Simulation summary

formula, functional, remark, result
P6₃/mmc PtSb(10-10) contact to Fd-3m Ge(110), r2SCAN+rVV10 with HSE06 band edges, this method failed a lab check: a barrier's change between two metals on one substrate, n-type Schottky barrier height 0.656 eV; p-type Schottky barrier height 0.0146 eV
P4/nmm Bi₂OS₂(001) covered by Fm-3m LiF(100), r2SCAN+rVV10, -, ideal work of separation (W_sep) 0.339 J m-2; shortest interatomic distance across the interface 2.80 Å; interfacial dipole shift -0.312 eV
F-43m BeS(110) deposited on Im-3 IrAs₃(110), r2SCAN+rVV10 with HSE06 band edges, -, barrier height for holes going from BeS to IrAs₃ -2.91 eV; barrier height for electrons going from IrAs₃ to BeS 0.444 eV
Fm-3m Pt(111) on P-3m1 CaMg2Bi2(0001), r2SCAN+rVV10, -, shortest interatomic distance across the interface 2.53 Å; interfacial dipole shift 2.47 eV